First-principles data

bare W(110), band of the antisymmetric deformation of CH3 bonded to Si (2 modes per cell) at the reacting site after the step SiMe3(NMe2) → SiMe3* + NMe2*, 1.1 nm² cell by r2SCAN+rVV10 (remark: such values missed their lab check in r2SCAN+rVV10; the product may have lower forms) → minimum harmonic wavenumber among the band's modes 1425 cm^-1, harmonic wave number of the uppermost mode in the band 1437 cm^-1
Ru(0001), with a quarter layer of O in hcp hollows (2×2), band of the antisymmetric C-H stretch of CH3 bonded to Al (2 modes per cell) at the reacting site after the step AlMe3 → AlMe2* + Me*, slab model with a cell area of 1.0 nm² by r2SCAN+rVV10 (remark: such values missed their lab check in r2SCAN+rVV10; the product may have lower forms) → minimum harmonic wavenumber among the band's modes 3079 cm^-1, harmonic wave number of the uppermost mode in the band 3092 cm^-1
hydroxylated α-Al2O3(1-102) with terminal and bridging OH densities of 4.1 and 4.1 nm⁻², band of the antisymmetric C-H stretch of CH3 bonded to Si (6 modes per cell) at the reacting site after the step O-H* + SiMe3(NMe2) → O-SiMe3* + HNMe2, slab model with a cell area of 1.2 nm² by r2SCAN+rVV10 (remark: such values missed their lab check in r2SCAN+rVV10; the product may have lower forms) → minimum harmonic wavenumber among the band's modes 3051 cm^-1, harmonic wave number of the uppermost mode in the band 3093 cm^-1, ν̃_harm (E ⊥ surface) 3082 cm^-1, harmonic vibrational wavenumber for polarisation in the surface plane 3074 cm^-1
α-cristobalite SiO2(101) with 4.9 single silanols per nm², band of the antisymmetric N-C stretch of CH3 bonded to N (2 modes per cell) at the reacting site after the step Hf-O-H* + Hf(NMe2)4 → Hf-O-Hf(NMe2)3* + HNMe2 (earlier: HfCl4 binds at O-H and loses Cl as HCl, then H2O replaces the grafted group's Cl with OH, releasing HCl (three times)), 1.6 nm² cell by r2SCAN+rVV10 (remark: such values missed their lab check in r2SCAN+rVV10; the product may have lower forms) → minimum harmonic wavenumber among the band's modes 1171 cm^-1, harmonic wave number of the uppermost mode in the band 1177 cm^-1
(10-10) surface of AlN with one NH2 group bonded to each outermost aluminum and one hydrogen atom to each outermost nitrogen, band of the rock of CH3 bonded to C (mixed with the rock of CH2 bonded to C and N; the lower in wavenumber of 2 such; 2 modes per cell) at the reacting site after the step N-H* + Hf(NEtMe)4 → N-Hf(NEtMe)3* + HNEtMe, slab model with a cell area of 0.9 nm² by r2SCAN+rVV10 (remark: noisy force constants; the product may have lower forms) → minimum harmonic wavenumber among the band's modes 787 cm^-1, harmonic wave number of the uppermost mode in the band 802 cm^-1
Ir(111) with no preadsorbed species, band of the rock of CH3 bonded to N (mixed with the antisymmetric deformation of CH3 bonded to N; the highest in wavenumber of 3 such; 4 modes per cell) at the reacting site after the step Ti(NMe2)4 → Ti(NMe2)3* + NMe2*, slab model with a cell area of 1.0 nm² by r2SCAN+rVV10 (remark: such values missed their lab check in r2SCAN+rVV10; the product may have lower forms) → minimum harmonic wavenumber among the band's modes 1191 cm^-1, harmonic wave number of the uppermost mode in the band 1266 cm^-1
(2×1)-reconstructed Si(100) surface with each dimer atom capped by a single H, band of the C-C stretch of CH bonded to two C (mixed with the bend of CH bonded to two C; the highest in wavenumber of 4 such; 2 modes per cell) at the reacting site after the step Si-H* + SiPh(OMe)3 → Si-SiPh(OMe)2* + MeOH, slab model with a cell area of 1.2 nm² by r2SCAN+rVV10 (remark: the product may have lower forms) → minimum harmonic wavenumber among the band's modes 1603 cm^-1, harmonic wave number of the uppermost mode in the band 1624 cm^-1
Al(111) with no preadsorbed species, band of the C-C stretch of CH bonded to two C (the 2nd highest in wavenumber of 4 such; 2 modes per cell) at the reacting site after the step RuCp2 → Ru(C5H5)* + C5H5*, slab model with a cell area of 1.1 nm² by r2SCAN+rVV10 (remark: such values missed their lab check in r2SCAN+rVV10; the product may have lower forms) → minimum harmonic wavenumber among the band's modes 1359 cm^-1, harmonic wave number of the uppermost mode in the band 1382 cm^-1
hydroxylated monoclinic HfO2(001), with 7.6 bridging OH per nm², band of the bend of OH bonded to two Hf (the 4th highest in wavenumber of 5 such; 2 modes per cell) at the reacting site after the step O-H* + (O)2HfCl2* → (O)3HfCl* + HCl (earlier: HfCl4 binds at O-H and loses Cl as HCl, then the grafted group loses Cl as HCl to another O-H; one surface proton had also moved), 1.1 nm² cell by r2SCAN+rVV10 (remark: such values missed their lab check in r2SCAN+rVV10; the product may have lower forms) → minimum harmonic wavenumber among the band's modes 821 cm^-1, harmonic wave number of the uppermost mode in the band 848 cm^-1, ν̃_harm (E ⊥ surface) 846 cm^-1
Mo(110) with no preadsorbed species, band of the bend of CH bonded to two C and Mo (the 6th highest in wavenumber of 6 such; 2 modes per cell) at the reacting site after the step aniline → NHPh* + H* (aniline dissociates at a bond to H), slab model with a cell area of 1.1 nm² by r2SCAN+rVV10 (remark: such values missed their lab check in r2SCAN+rVV10; the product may have lower forms) → minimum harmonic wavenumber among the band's modes 678 cm^-1, harmonic wave number of the uppermost mode in the band 699 cm^-1
amorphous InGaZnO4 with 6.9 OH per nm², band of the symmetric C-H stretch of CH3 bonded to Sn (3 modes per cell) at the reacting site before the step O-SnMe3* + H2O → O-SnMe2(OH)* + CH4 (earlier: SnMe4 binds at O-H and loses Me as CH4), 1.2 nm² cell by r2SCAN+rVV10 (remark: such values missed their lab check in r2SCAN+rVV10; one small patch, and a learned potential made the glass) → minimum harmonic wavenumber among the band's modes 3018 cm^-1, harmonic wave number of the uppermost mode in the band 3027 cm^-1, ν̃_harm (E ⊥ surface) 3020 cm^-1, harmonic vibrational wavenumber for polarisation in the surface plane 3025 cm^-1
clean Si0.25Ge0.75(001)-2×1, band of the antisymmetric C-H stretch of CH3 bonded to Si (2 modes per cell) at the reacting site after the step SiH3CH3(g) → SiH2CH3* + H* (at the two atoms of one dimer (bare Si and bare Si)), 2.5 nm² cell by r2SCAN+rVV10 (remark: the product may have lower forms) → minimum harmonic wavenumber among the band's modes 3096 cm^-1, harmonic wave number of the uppermost mode in the band 3105 cm^-1
Si0.5Ge0.5(100) with OH on the Si atom and H on the Ge atom of every dimer, alternating sides along the row, band of the antisymmetric Hf-Cl stretch of Cl bonded to Hf (mixed with the motion of the slab's own bonds; 2 modes per cell) at the reacting site after the step O-H* + HfCl4 → O-HfCl3* + HCl, slab model with a cell area of 1.2 nm² by r2SCAN+rVV10 (remark: one random arrangement of the alloy; the product may have lower forms; less sure, as it couples to atoms that were held) → minimum harmonic wavenumber among the band's modes 377 cm^-1, harmonic wave number of the uppermost mode in the band 397 cm^-1, ν̃_harm (E ⊥ surface) 396 cm^-1, harmonic vibrational wavenumber for polarisation in the surface plane 386 cm^-1
Co(0001) with no preadsorbed species, band of the Mo-Cl stretch of Cl bonded to Co and Mo (mixed with the symmetric Co-O stretch of O bonded to two Co and Mo; 2 modes per cell) at the reacting site after the step MoO2Cl2 → MoOCl2* + O*, slab model with a cell area of 0.8 nm² by r2SCAN+rVV10 (remark: such values missed their lab check in r2SCAN+rVV10; the product may have lower forms) → minimum harmonic wavenumber among the band's modes 311 cm^-1, harmonic wave number of the uppermost mode in the band 333 cm^-1
(0001)-oriented β-Si3N4 with 6.0 NH2 and 6.0 NH surface species per nm², band of the rock of CH3 bonded to C (the higher in wavenumber of 2 such; 2 modes per cell) at the reacting site after the step Ru(dmbd)(CO)3 → Ru(dmbd)(CO)2* + CO (dmbd = 2,3-dimethylbutadiene), slab model with a cell area of 1.5 nm² by r2SCAN+rVV10 (remark: such values missed their lab check in r2SCAN+rVV10; the product may have lower forms) → minimum harmonic wavenumber among the band's modes 1045 cm^-1, harmonic wave number of the uppermost mode in the band 1050 cm^-1
Ge (001) (2×1 phase, H-capped elsewhere), band of the antisymmetric Ge-H stretch of GeH3 bonded to Ge (4 modes per cell) at the reacting site after the step Ge2H6(g) → GeH3* + GeH3* (at the two atoms of one dimer (bare Ge and bare Ge)), slab model with a cell area of 2.6 nm² by r2SCAN+rVV10 (remark: the product may have lower forms) → minimum harmonic wavenumber among the band's modes 2135 cm^-1, harmonic wave number of the uppermost mode in the band 2144 cm^-1